compound  space group  case  method  result
BaGeS4Si  #11  substitutional Ga on the Ge site (GaGe)  r2SCAN+rVV10 with HSE06 band edges  no-phonon line energy for electron trapping by the defect in charge state 0 1.88 eV; lattice reorganization energy λ (e⁻ capture, initial q = 0) 0.82 eV; mean energy of the phonons coupled to electron capture by a center of charge 0 30 meV; lower limit of the Huang-Rhys parameter for electron capture at q = 0 27.4; configuration-coordinate crossing-point barrier for electron capture by the 0 charge state 0.34 eV; emission peak energy for radiative electron capture in charge state 0 1.06 eV
Ni3Cu  P4/mmm  (100) surface, ending in half a plane of Ni over NiCu  r2SCAN meta-GGA  local moment on the nickel atoms nearest the surface 0.79 μ_B
Mo3B2  P4/mbm  (110) surface, ending in half a plane of B over Mo and, on the other side, ending in half a plane of B over Mo2B2  r2SCAN meta-GGA  surface energy averaged over both terminations 3.17 J/m²; mean surface stress (fxx + fyy)/2 (tension positive) 3.8 N/m
FeB-type CuEu  -  (001) surface plane, Cu-terminated, with Eu beneath  r2SCAN meta-GGA  E_surf 0.81 J/m²
cubic perovskite rubidium cadmium trifluoride  -  (100) surface plane, terminated by half a layer of RbF, with CdF2 beneath  r2SCAN meta-GGA  E_surf 0.54 J/m²
ZnInGaO4  R3m  La on Ga's site, in the growth that favours it most  r2SCAN with HSE06 band edges  defect formation energy with EF halfway between the VBM and CBM 2.30 eV
Cu2F8Zr  #23  (011) surface plane, F-terminated, with CuF beneath, from the bulk band edges  HSE06 hybrid DFT  valence band maximum below the vacuum level 11.69 eV
InPtRhTi  #119  (101) surface plane, terminated by half a layer of Rh, with Ti beneath  r2SCAN meta-GGA  workfunction 4.06 eV